When the surface reaction CH3N(CH)CH2_ads → CH3N(C)CH2_ads + H_ads on single-crystal Ir(111) is calculated with rev-vdW-DF2 (remark: this method missed its lab check), the barrier height from the adsorbed reactant to the transition state is 0.74 eV.

We ran RPBE//PBE0-D3(BJ) on the gas-phase reaction MoHCp(CO)3 → MoCp(CO)3 + H (remark: not checked against measurements) and found that its molar reaction enthalpy at 298 K is 258.3 kJ/mol.

When an isolated Ru adatom on Mo(110) with 25% Sn in the top layer is calculated with transition-state theory on PBEsol with r2SCAN+rVV10's prefactor (remark: not checked against measurements; the added element's arrangement is assumed; the prefactor is assumed, and may be tenfold off), the adatom-surface atom exchange rate per path at 25 °C is 0.017 s⁻¹, the adatom-surface atom exchange rate per path at 100 °C is 10 s⁻¹, the adatom-surface atom exchange rate per path at 250 °C is 15000 s⁻¹ and the adatom-surface atom exchange rate per path at 400 °C is 840000 s⁻¹.

We ran r2SCAN on a freestanding 1.15-nm-thick (111)-oriented thin film of Al (Fm-3m, #225) (5-atomic-layer slab, ordered Cl adsorption on the top side at a coverage of 7.3 × 10¹⁴ atoms/cm²) and found that its perpendicular offset Δz of Cl above the highest-lying atom of the film is 1.88 Å, its minimum distance between adsorbed Cl and its nearest Al neighbor is 2.37 Å and its shortest distance from adsorbed Cl to Cl is 2.82 Å.

We ran ωB97M-V//ωB97X-D3(BJ) on the gas-phase dissociative electron attachment e⁻ + Rh(dmae)2 → Rh(dmae) + dmae⁻ (dmae: 2-dimethylaminoethoxo) (remark: not checked against measurements; a ground state's spin is unsure; spin-contaminated) and found that its thermodynamic threshold (T = 0 K) is 3.06 eV.

When the gas-phase dissociation HfF(NMe2)2 → HfF(NMe2) + NMe2 is calculated with B2GP-PLYP-D3(BJ)//ωB97X-D3(BJ) (remark: not checked against measurements), the bond dissociation energy D_0 is 3.87 eV.

We ran ωB97M-V/SMD//B3LYP-D4 with no outer waters on the aqueous species Co(C3H10N2)(H2O)4²⁺ (octahedral, quartet, ligand bound by 2 amine N; ligand, in any protonation state: 1,3-diaminopropane) and found that its orbital energy of the HOMO is -9.319 eV, its E(LUMO) (may correspond to a diffuse state) is 0.490 eV, its ΔG_solv (implicit solvent) is -833.2 kJ/mol and its dipole moment relative to the centre of mass is 5.32 D.

When the CCHCHCHCHC* + O* → CCHCHCCHC* + OH* step on the (10-11) surface of Ru is calculated with RPBE//rev-vdW-DF2 (remark: not checked against measurements), the energy change of the surface reaction, each species adsorbed on its own is 0.14 eV.

When the gas-phase reaction TiCl3(NHiPr) → TiCl3(NH2) + propene is calculated with transition-state theory on r2SCAN-D4//PBE0-D3(BJ) (remark: not checked against measurements), the log10 k∞ (s⁻¹) at 200 °C is -14.2, the log10 k∞ (s⁻¹) at 300 °C is -9.2 and the log10 k∞ (s⁻¹) at 400 °C is -5.6.

We ran LDA on Al–Ce co-doped polar o-phase Hf0.5Zr0.5O2 (Pca2_1) with Al on 6.25% and Ce on 3.12% of cation sites, compensated by vacancies on 1.56% of O sites (fully relaxed, one Zr15Hf14Al2CeO63 special quasirandom structure (SQS), single-domain, x_1 along the long axis and x_3 along P, with P referenced to fluorite) (remark: not checked against measurements) and found that its C11 is 365 GPa, its C22 is 383 GPa, its C33 is 365 GPa, its C23 is 130 GPa, its C13 is 126 GPa and its C12 is 155 GPa.

When gaseous Se(vinyl)Cl⁺ (doublet, cation of: chloro(vinyl)selenium) is calculated with ωB97X-D3(BJ), the charge on the Se atom from Hirshfeld population analysis (HPA) is 0.54 e, the net charge on the vinyl ligand from Hirshfeld population analysis is 0.33 e, the charge on the Cl atom from Hirshfeld population analysis (HPA) is 0.13 e, the Hirshfeld ρs(Se) is 0.58, the Hirshfeld ρ_spin(vinyl) is 0.29 and the Hirshfeld ρs(Cl) is 0.13.

When [Co(HO2)2(H2O)3] in aqueous solution (trigonal bipyramidal, quartet, ligand bound by 2 O, protonated at O ×2; ligand, in any protonation state: peroxide) is calculated with B3LYP-D4/C-PCM with 12 explicit outer waters, the mean length of the bonds between Co and ligand O is 1.951 Å, the average Co–O distance to the coordinated water molecules is 2.162 Å, the number of hydrogen bonds accepted from the solute by outer-shell water molecules is 6 and the number of hydrogen bonds accepted from outer-sphere water molecules is 7.

We ran RPBE//r2SCAN+rVV10 on the reaction O-H* + Hf(OtBu)4 → O-Hf(OtBu)3* + tBuOH (first ligand exchange) on hydroxylated (-111) surface of monoclinic HfO2, bearing 2.3 terminal and 2.3 bridging OH groups per square nanometre (in-plane supercell area 1.31 nm²) (remark: r2SCAN+rVV10 missed its lab check on barriers; a higher saddle may lie on the way; crowded by its periodic images) and found that its activation barrier relative to the adsorbed state is 0.43 eV, its transition-state energy relative to the separated reactants is 2.20 eV and its barrier for the back reaction of the adsorbed products is 0.48 eV.

We ran HSE06 on r2SCAN+rVV10 geometries on polar orthorhombic ZrO2 (space group Pca2_1) with 3.12% of the cations replaced by Y and 3.12% by Nb (unstressed, one Zr30YNbO64 SQS, uniform polarization inversion, polar → tetragonal → reversed polar) and found that its calculated E_gap (at the transition state) is 4.86 eV.

When a neutral C atom interacting with a neutral Ar atom in vacuum (lowest of the calculated electronic states) is calculated with scalar-relativistic r2SCAN, the energy of the highest occupied orbital at an internuclear distance of 2.4 Å is -6.10 eV.

When SiH4(ads) on surface-fluorinated monoclinic-phase ZrO2(-111) with 18.0 F per 100 Å² (non-dissociative adsorption, θ = 0.75 nm⁻²) is calculated with r2SCAN+rVV10 (remark: not checked against measurements; the surface is metastable, as it has a lower form), the energy of adsorption, negative when adsorption is favorable is -0.31 eV.

We ran ωB97M-V//ωB97X-D3(BJ) on the gas-phase dissociation MoCp(allyl)⁺ → Mo(allyl) + Cp⁺ (remark: not checked against measurements; a ground state's spin is unsure) and found that its 0 K dissociation energy is 6.64 eV.

We ran PBEsol + Boltzmann transport on face-centred cubic rhodium (100) with 7.8 × 10¹⁸ nitrogen atoms per m², deposited randomly and annealed (averaged over 2 configurations, surface cell area 116 Å²) (remark: the same calculation in r2SCAN missed its lab check) and found that its non-specularity 1 − p of electron scattering (0 if specular) is 0.753 and its (ρ − ρ_bulk)·d per surface of a thick film is 5.05 μΩ cm nm.

We ran PBEsol on the band of the wag of NH2 bonded to two Si (one mode per cell) at the reacting site after the step N-H* + MoF6 → N-MoF5* + HF on β-Si3N4(0001) with 6.0 NH2 and 6.0 NH per nm² (1.5 nm² cell) (remark: not checked against measurements; the product may have lower forms; rough, from few k-points) and found that its IR band intensity per simulation cell (sum over both field directions parallel to the surface) is 230 km/mol.

We ran r2SCAN on an In atom (bonded to 5 O at 2.04 to 2.17 Å) in amorphous In-Ga-Zn oxide (In:Ga:Zn = 3:1:2) (defect-free, quenched sample 2) (remark: such values missed their lab check, which had only other elements; a learned potential made the glass) and found that its ¹¹⁵In C_Q is -183 MHz and its electric field gradient asymmetry parameter is 0.43.

When Ta2AlC MAX phase (P63/mmc) is calculated with r2SCAN (remark: not checked against measurements), the ballistic conductance per unit area across the (0001) plane is 0.240 ×10¹⁵ S/m², the ballistic conductance per unit area across the (10-10) plane is 0.639 ×10¹⁵ S/m², the ballistic conductance per unit area across the (11-20) plane is 0.656 ×10¹⁵ S/m², the ballistic conductance per unit area across the (10-11) plane is 0.631 ×10¹⁵ S/m² and the orientation-averaged ballistic conductance per unit area is 0.543 ×10¹⁵ S/m².

When an O atom (bonded to 2 Si at 1.61 to 1.62 Å with an angle of 120°; 3.3 Å from the defect's centre; 0.5 Å into the amorphous SiO2 from the interface) at a Si dangling bond (backed by three Si, a centre of the Pb family) (charge -1; 1.8 Å into the Si from the interface) in a stack of SiO2 on (110) silicon (model 2) is calculated with PBEsol ΔSCF on HSE06 geometries (remark: atoms' shifts narrowly missed their lab check; one small model of the interface), the O 1s binding energy shift with respect to the same atom without the defect is -0.53 eV, the O 1s chemical shift due to initial-state effects, relative to the same atom in the defect-free system is -0.50 eV and the final-state contribution to the O 1s core-level shift relative to the same atom without the defect is -0.03 eV.

When an In atom (neighbours O at 2.04, 2.11, 2.18, 2.21 and 2.23 Å; nearest metal Zn at 3.03 Å; 4.99 Å from the defect) at an O vacancy (charge +1; the missing O was bonded to 3 In; nearest metals In at 2.1 Å, In at 2.2 Å, In at 2.3 Å, Zn at 2.9 Å and Ga at 3.4 Å) in amorphous InGaZnO4 (cooled at 3 K/ps) is calculated with r2SCAN (remark: not checked against measurements; a learned potential made the glass; this method's Ga and In couplings were 30 to 70% too small in two measured radicals; the isotropic part lacks core polarization; this form is never the stable one in HSE06), the isotropic hyperfine constant A_iso of ¹¹⁵In is 264 MHz, the smallest-magnitude principal value of the ¹¹⁵In hyperfine tensor is 257 MHz, the principal hyperfine parameter Aii of ¹¹⁵In (second largest in magnitude) is 258 MHz and the ¹¹⁵In A-tensor principal value (largest by absolute value) is 276 MHz.

When F⁻-mediated splitting of Zr(OH)3-OZr(OH)3 (ZrO2 model cluster) at its Zr–O bond under aqueous conditions (with 3 extra explicit water molecules and 1 M etchant, route where the new group first attaches to the metal) is calculated with ωB97M-V/C-PCM//B3LYP-D4 (remark: this method missed its lab check; the change with temperature is unreliable; the metal has fewer neighbors than in many solids, so may react far more easily than its film; the metal may hold too few waters; ωB97M-V's barriers on metals are below measured ones; forms with a further bridge, which can be much lower, were left out), the per-bond log10 TST rate (rate in s⁻¹) for 1 M etchant at T = 80 °C is 3.5.